Crystal & System & Functional & Remark & Result \\
\hline
gas-phase dissociation BMe2I → BMeI + CH3 & - & r2SCAN-D4//ωB97X-D3(BJ) & not checked against measurements & bond dissociation energy at 0 K 4.09 eV \\
non-crystalline Ga$_{2}$O$_{3}$ & Ga atom (bonded to 4 O at 1.86 to 1.91 Å), non-defective cell, melt-quench realization 4 & r2SCAN with semicore states & such values missed their lab check; a learned potential made the glass; the sign means little, as η is near 1 & quadrupole coupling C_Q of ⁷¹Ga 20.4 MHz \\
amorphous In-Ga-Zn oxide (In:Ga:Zn = 2:1:3) & O atom (bonded to 2 In and 2 Zn; 3.10 Å from the defect) at interstitial H (charge -1; as H on metal; nearest metals In at 1.7 Å, Ga at 2.6 Å, Zn at 2.7 Å, Ga at 2.8 Å and Zn at 3.1 Å) & HSE06 on r2SCAN geometries & such values missed their lab check; a learned potential made the glass; usually not the lowest form at this charge; includes a lasting rearrangement of the glass & quadrupole coupling C_Q of ¹⁷O 2.55 MHz \\
amorphous InGaZnO4 of low density (5.53 g/cm³) & O atom (bonded to 2 Ga and 1 Zn; 3.08 Å from the defect) at an O vacancy holding two H (charge 0; as two H on metals; the missing O was bonded to 1 In, 1 Ga and 1 Zn; nearest metals Zn at 2.6 Å, In at 2.6 Å, Ga at 2.7 Å, Zn at 2.9 Å and Zn at 3.2 Å) & HSE06 on r2SCAN geometries & such values missed their lab check; a learned potential made the glass & quadrupole coupling C_Q of ¹⁷O 5.40 MHz \\
perovskite polymorph of BaZrO$_{3}$ & (110) film at -2% biaxial strain, space group Imma, pseudocubic axes a ≤ b, single domain at 0 K and fixed strain & LDA & not checked against measurements & mean static permittivity 40.8; static permittivity normal to the film 40.9; static permittivity along a 43.8; static permittivity along b 44.4; static permittivity along c 34.1 \\
CCHCHC* → CHCHC* + C* on Rh(111) & - & optB88-vdW//rev-vdW-DF2 & the same calculation in rev-vdW-DF2 missed its lab check & activation barrier from the adsorbed reactant 1.56 eV \\
third transition state of H$_{2}$SO$_{4}$ attack on the silicon nitride model cluster Si(NHSiH$_{3}$)$_{3}$-NH$_{2}$ in aqueous solution (Si–N cleavage pathway) & 3 further explicit waters, etchant at 1 mol/L, its parts already together, associative path; at this point: Si-N breaks & B3LYP-D4/C-PCM & - & Si-N distance (bond to the leaving group) 3.114 Å; magnitude of the imaginary frequency 59 cm-1 \\
an O vacancy near the interface of amorphous HfO2 on amorphous In3GaZn2O8 & 1.1 Å into the amorphous HfO2 from interface 1, at a site bonded to 2 Hf + 1 Zn, Fermi level at the VBM of amorphous In3GaZn2O8, against O2 molecules & HISS & one site in one model; not checked against measurements & formation energy (charge 0) 5.23 eV \\
atomic O adsorbed on α-cristobalite SiO2(101) with 4.9 Si-CH3 per nm² & coverage 0.61 per nm², reacted: CH3O (with CH3 from the surface, on Si) & RPBE-D3//r2SCAN+rVV10 & not checked against measurements; other products may be lower & reactive adsorption energy from the gas (negative if exothermic) -5.17 eV \\
an isolated pair of neutral Cr and Fe atoms & lowest electronic state found, relative to the separate atoms & scalar-relativistic r2SCAN & not checked against measurements & interaction energy (1.8 Å apart) -0.040 eV; interaction energy (2 Å apart) -0.662 eV \\
polar orthorhombic (Pca21) HfO2 with Gd on 6.25% of the cation sites and Ta on 6.25% of the cation sites & stress-free, one quasi-random Hf28Gd2Ta2O64 cell & HSE06 & not checked against measurements & Hill bulk modulus 212 GPa; Hill shear modulus 113 GPa \\
Al$_{0.67}$Sc$_{0.33}$N in the NaCl (B1) structure containing 4.17% calcium and 4.17% silicon on the metal sites & stress-free, Al$_{28}$Sc$_{16}$Si$_{2}$Ca$_{2}$N$_{48}$ SQS supercell, one configuration & r2SCAN+rVV10 & - & volume per cation site 19.14 Å³ \\
otherwise H-covered Si(110) & band of the bend of GeH bonded to Ge and two Si (2 modes per cell) at the reacting site after the step Si2H6(g) → Si2H5* + H* (at two bonded surface atoms (bare Ge and bare Ge)), 1.3 nm² cell & r2SCAN+rVV10 & the product may have lower forms & harmonic wavenumber (intensity-weighted mean) 579 cm-1; harmonic wavenumber with D in place of H 414 cm-1 \\
a single W adatom on Ru(0001) with Si in a quarter of its top layer & - & transition-state theory on RPBE with PBEsol's prefactor & not checked against measurements; the added element's arrangement is assumed; the prefactor is assumed, and may be tenfold off & rate per path of exchange with a surface atom (25 °C) 1100 s⁻¹; rate per path of exchange with a surface atom (100 °C) 82000 s⁻¹; rate per path of exchange with a surface atom (250 °C) 1.1e+07 s⁻¹; rate per path of exchange with a surface atom (400 °C) 1.8e+08 s⁻¹ \\
Ar + Tl system (two neutral atoms in free space) & head-on impact, CM-frame energies, lowest electronic state obtained & scalar-relativistic MP2 & not checked against measurements; lacks spin-orbit coupling, which matters here & distance of closest approach (at 1 eV) 2.435 Å; distance of closest approach (at 3 eV) 2.130 Å; distance of closest approach (at 10 eV) 1.780 Å; distance of closest approach (at 30 eV) 1.466 Å; distance of closest approach (at 100 eV) 1.138 Å \\
gas-phase reaction Al(CH3)I2 → AlI + CH3I & - & CCSD(T)//PBE0-D3(BJ) & not checked against measurements & reaction enthalpy at 298 K 257.6 kJ/mol \\